DFT results

Ga₃AgPt₄Ca₂ in No. 115 by r2SCAN meta-GGA → lattice constant a 4.110 Å, lattice constant c 11.19 Å
SnCuAsS₄ in No. 74 by r2SCAN meta-GGA → lattice constant a 7.318 Å, lattice constant b 7.503 Å, lattice constant c 10.32 Å